First-principles data

1. film of Ni3Se2(01-12) on SrO2(001): r²SCAN+rVV10 with HSE06 band edges (remark: this method failed a lab check: a barrier's change between two metals on one substrate) electron barrier 3.48 eV, hole barrier 1.23 eV
2. Pm-3m LaMg(110) on Fd-3m Si(110): r²SCAN+rVV10 with HSE06 band edges (remark: this method failed a lab check: a barrier's change between two metals on one substrate) electron barrier 0.39 eV, hole barrier 0.73 eV
3. film of Al(110) on LaScO3(100): r²SCAN+rVV10 with HSE06 band edges (remark: this method failed a lab check: a barrier's change between two metals on one substrate) electron barrier 1.98 eV, hole barrier 3.86 eV
4. AlAs(001) covered by Pt2Ge: r²SCAN with HSE06 band edges (remark: this method failed a lab check: a barrier's change between two contacts on one III–V crystal; this method failed a lab check: a barrier's change between two nitrides or other such compounds on Si or Ge) electron barrier 0.98 eV, hole barrier 1.01 eV
5. film of Pd3Te2(010) on AlP(110): r²SCAN+rVV10 with HSE06 band edges (remark: this method failed a lab check: a barrier's change between two metals on one substrate) electron barrier 0.96 eV, hole barrier 1.30 eV
6. F-43m AgI(110) on P-4m2 HgCdTe2(100) [zincblende (110)], fit 2: r²SCAN+rVV10 work of separation 0.55 J/m², shortest distance across 2.72 Å, interface dipole 0.47 eV
7. W substituting for Mo at the MoSi2(110)/Si(001) interface, 1.12×10¹⁴ cm⁻²: DFT-HSE06 (remark: an idealized interface; the same calculation in r2SCAN failed its lab check) energy relative to the main interface site (in place of Mo, in the second atomic layer of MoSi2) -0.01 eV, energy relative to the main interface site (in place of Mo, in the interior of MoSi2) 0.04 eV
8. AlGaSb (Al fraction 0.6875)/InGaSb (In fraction 0.0625) on In0.0625Ga0.9375Sb(001): HSE06 + spin-orbit coupling electron barrier from the first layer into the second -0.569 eV, hole barrier from the first layer into the second -0.319 eV, calculated first layer's gap 1.365 eV, calculated second layer's gap 0.478 eV